Computed values

Crystal & Space group & Functional & Result \\
\hline
NbS2 & P-6m2 & r2SCAN+rVV10 & exfoliation energy 22.9 meV/Å²; exfoliation energy 74 meV/atom; layer states at Fermi level 0.51 per eV per atom; layer work function 6.02 eV; layer net moment 0.87 μB per formula unit \\
Ba2Ga & I4/mmm & r2SCAN+rVV10 & exfoliation energy 34.5 meV/Å²; exfoliation energy 198 meV/atom; layer states at Fermi level 0.58 per eV per atom; layer work function 2.44 eV; layer thickness between outermost nuclei 3.68 Å \\
Zr$_2$AsTe$_2$ & R$\bar{3}$m & r2SCAN+rVV10 & exfoliation energy 23.5 meV/Å²; exfoliation energy 62 meV/atom; layer states at Fermi level 0.32 per eV per atom; layer work function 5.05 eV; layer thickness between outermost nuclei 6.72 Å \\
copper(II) trifluoromethanesulfonate & P$\bar{1}$ & r2SCAN+rVV10 & exfoliation energy 10.7 meV/Å²; exfoliation energy 13 meV/atom; layer ionisation energy 6.93 eV; layer electron affinity 5.70 eV \\
CoSb2O3I2 & P-1 & r2SCAN+U+rVV10 & exfoliation energy 15.3 meV/Å²; exfoliation energy 42 meV/atom; layer ionisation energy 6.32 eV \\
CoHgKCl$_6$ & C2 & r2SCAN+U+rVV10 & exfoliation energy 11.3 meV/Å²; exfoliation energy 43 meV/atom; layer step in vacuum level 0.36 eV \\
Nb$_2$CrTe$_6$ & C2/m & r2SCAN+rVV10 & exfoliation energy 25.3 meV/Å²; exfoliation energy 105 meV/atom; layer states at Fermi level 0.40 per eV per atom; layer work function 5.09 eV; layer net moment 4.53 μB per formula unit \\
GaCoBa & P2$_1$/m & r2SCAN+rVV10 & exfoliation energy 33.0 meV/Å²; exfoliation energy 104 meV/atom; layer states at Fermi level 0.55 per eV per atom; layer work function 2.44 eV; layer net moment 1.4 μB per formula unit \\